Within HSE06, Mg2Zn2S3Te (Amm2, orthorhombic) (at 4 GPa) is found to have a calculated bandgap energy of 2.07 eV.
ZrRuI6 (P31m) was studied in DD-r2SCANH, where its calculated bandgap energy equals 2.66 eV.